r2SCAN+rVV10 run on Al2Cr2Se5 [R-3m] finished: formation enthalpy = -0.84 eV/atom
r2SCAN+rVV10 run on BiCs4NaNbO3 [Cmc21] finished: formation enthalpy = -1.52 eV/atom
r²SCAN run on Ba4Ge3O10 [C2] finished: formation enthalpy = -2.55 eV/atom
HSE06 run on Li12Nb2O17Sb2 [Cm] finished: formation enthalpy = -2.08 eV/atom
r²SCAN run on B4CN3Rb [Cmcm] finished: formation enthalpy = -1.01 eV/atom
HSE06+D3 run on AlGaLi2Te4 [I-4] finished: formation enthalpy = -0.75 eV/atom
HSE06 run on α-PbO2-type GeO2 finished: formation enthalpy = -1.66 eV/atom [expt.: GeO2 (phase not stated): formation enthalpy = -539.2 kJ/mol]
r²SCAN run on Cu3Al [I4/mmm], no spin finished: formation enthalpy = -0.20 eV/atom [expt.: Cu3Al (phase not stated): formation enthalpy = -16.8 kcal/mol (298 K)]
HSE06+D3 run on In7P8S32Tl [I-4] finished: formation enthalpy = -0.44 eV/atom
r²SCAN run on Ti2Si2AsTe [P4mm] finished: formation enthalpy = -0.65 eV/atom
r2SCAN+U run on Ag7F48InMn7Sm [P1] finished: formation enthalpy = -2.25 eV/atom
r²SCAN run on WAl6 [Cmcm] finished: formation enthalpy = -0.03 eV/atom